DFT results

ordered Ta2.5Nb0.5S4 [Pm] / DFT (PBEsol) / mean density of states in a window of roughly ±0.4 eV centred on EF: 0.367 states/eV per atom / ΔE_mix vs. P63/m Nb3S4 and P63/m Ta3S4: -2.264 meV/atom
intermetallic WPt6In [P4/mmm], neutral Pt antisite on the W site, supercell of 32 atoms / r2SCAN meta-GGA / average outward displacement of the defect's nearest neighbors: 0.055 Å / largest displacement of a host atom: 0.060 Å
alpha-elemental tin [Fd-3m], Mo at a substitutional site, 1 of 32 replaced / PBEsol+DMFT / largest long-lived d-shell local moment in the paramagnetic state: 2.399 μB / maximum instantaneous local moment of a d shell: 2.834 μB
Nb4BSi [P4/mcc], (101) surface plane, 7.6 Å thick film / HSE06 hybrid DFT (remark: doubtful: it includes the strain energy of another functional's geometry) / E_surf: 2.9 J/m²
intermetallic MgTiGa2 [P4/mmm] / HSE06 hybrid DFT / mean density of states in a window of roughly ±0.4 eV centred on EF: 0.302 states/eV per atom
intermetallic Sc2Rh3Ga [P-3m1], (10-10) surface plane, 7.6 Å thick film / r2SCAN+SOC / work function: 3.8 eV
intermetallic TiTaNbIr [F-43m], neutral Ti vacancy, 32-atom simulation cell, with respect to the elemental phases / r2SCAN meta-GGA / formation energy: 3.8 eV
ordered PtSe1.5Te0.5 [C2/m] / rev-vdW-DF2 / mean atomic volume: 22 A^3/atom
ScPtPdIn [F-43m], Cd substituting for In, 1 in 8 / r2SCAN meta-GGA / cell parameter a: 6.533 Å / mean distance between the dopant and its 8 nearest neighbours: 2.846 Å / lattice volume change on a per-atom basis: -0.151 %
intermetallic Cr2Mn, film with its surfaces parallel to the (0001) planes, parent-cubic {111} orientation, with a thickness of about 12 Å / HISS / mean density of states in a window of roughly ±0.2 eV centred on EF: 0.538 states/eV per atom
intermetallic AuBi [P63/mmc], (10-10) surface plane, 11.9 Å thick film / HSEsol / work function: 4.0 eV
intermetallic TiNb2Ru3 [P4/mmm] / r2SCAN meta-GGA / theoretical energy band gap: 0.0 eV
intermetallic SrAuBi [P-6m2], (11-20) surface plane, 9.5 Å thick film / r2SCAN+D3(BJ)-ATM / work function: 3.4 eV
FeAs, (001) film, about 9 Å thick / DFT (PBEsol) (remark: not the ground state; doubtful) / cell parameter a: 3.251 Å / b lattice parameter: 5.332 Å / average distance from each atom to its closest neighbor: 2.318 Å / thickness excluding van der Waals radii: 8.260 Å
intermetallic CaNi5Al7 [Imm2], neutral Ca antisite on the Al site (next to 5 Al, 2 Ca and 5 Ni), 26-atom simulation cell, with respect to the elemental phases / HSE06 hybrid DFT (remark: doubtful: it includes the strain energy of another functional's geometry) / formation energy: 2.9 eV
intermetallic Nb5AlSn2 [I4/mcm], (101) surface plane, 11.6 Å thick film / r2SCAN+SOC / work function: 4.1 eV
RhCu4Zn5 [P4/mmm], (110) surface, 6.3 Å film / rev-vdW-DF2 / mean density of states in a window of roughly ±0.2 eV centred on EF: 0.360 states/eV per atom
PdSnSe2 (palladium tin selenide), film with its surfaces parallel to the (11-20) planes, roughly 8 angstroms thick, using the ordered phase's crystallographic axes, outermost tin atoms replaced by lead / r2SCAN meta-GGA / work function: 4.3 eV
RhAl3S6 [R-3] / HISS / theoretical minimum vertical band gap: 2.784 eV / hole conductivity effective mass (directional harmonic mean): 0.581 m_0
gamma-tellurium(IV) oxide / HSE06 hybrid DFT / theoretical energy band gap: 4.2 eV [experimental value: TeO2 (amorphous): optical gap 3.44 eV]
ZrNb2WN4 (zirconium niobium tungsten nitride) [P3m1] / DFT (PBEsol) / enthalpy of formation: -1.1 eV atom⁻¹
PdAu7 [Fm-3m] / HSE06 hybrid DFT / bulk modulus: 150 GPa
intermetallic Ba2Mg2ScBi4 [C2/m], (001) surface plane, 21.6 Å thick film / mBEEF (remark: doubtful: it includes the strain energy of another functional's geometry) / E_surf: 0.4 J/m²
Hf2TiPt2Ni2As4 [Pm], Pd-on-Ni substitution (9-fold site), 1 of 6 replaced / DFT (PBEsol) / substitution energy: 0.2 eV